DFT results

The (1-10) surface of C18H20N4NiO6 (P-1) (ending in H (out of H2O) over H, half a plane of C, C, H (out of CH), C, H, C (out of CH), H, half a plane of C, CO, H, HO (out of H2O) and N, from the bulk band edges) was studied in r2SCAN+rVV10, where its conduction band minimum below the vacuum level equals 1.7 eV. Within r2SCAN+rVV10, the (010) surface of Ba3GaSb3 (Pnma) (outermost layer 2 Ba, subsurface 2 Sb, from the bulk band edges) is found to have a conduction band minimum below the vacuum level of 2.9 eV. Within DFT-r2SCAN, the (110) surface of ordered Mg0.25Hg0.25Zn0.5S (I-42m) (outermost layer MgHgS2, subsurface Zn2S2, from the bulk band edges) is found to have a conduction band minimum below the vacuum level of 4.1 eV. The (101) surface of CdBeO2 (I-42d) (ending in half a plane of O over Cd, from the bulk band edges) was studied in DFT-r2SCAN, where its conduction band minimum below the vacuum level equals 3.7 eV. Within r2SCAN+U, the (100) surface of LuV2O6 (P-1) (ending in O over O and V, from the bulk band edges) is found to have a conduction band minimum below the vacuum level of 5.4 eV. Within r2SCAN+rVV10, the (110) surface of Ag2BeSiTe4 (I-4) (ending in half a plane of AgBe over Te, from the bulk band edges) is found to have a conduction band minimum below the vacuum level of 4.2 eV. Within DFT-r2SCAN, the (10-1) surface of CuMg5O6 (C2/m) (outermost layer O, subsurface CuMg5O4, from the bulk band edges) is found to have a conduction band minimum below the vacuum level of 3.4 eV. Within DFT-HSE06, the (100) surface of Ca2TiO4 (I4/mmm) (outermost layer Ca2TiO4, subsurface Ca2TiO4, from the bulk band edges) is found to have a conduction band minimum below the vacuum level of 2.3 eV.